Computed values

Crystal  System  Method  Remark  C11 (2D, monolayer) [N/m]  C12 (2D, monolayer) [N/m]
an antiparallel bilayer of SnSe2 sliding from AbC AcB to AbC BaC stacking  under a vertical pressure of 8 GPa, sites lettered from the bottom, anions in capitals  LDA  not checked against measurements  67.7  17.0
α-In₂Se₃ bilayer whose upper layer (4-fold side down) shifts laterally from BcCaB to CaAbC over an AcBbA lower layer (4-fold side up)  biaxial strain ε = +2%, site order: bottom to top, uppercase = anion  optB86b-vdW  not checked against measurements  58.5  22.1
a parallel bilayer of MoS2 sliding from AbA BcB to AbA CaC stacking  under a vertical pressure of 1 GPa, sites lettered from the bottom, anions in capitals  r2SCAN+rVV10  not checked against measurements  144.5  36.0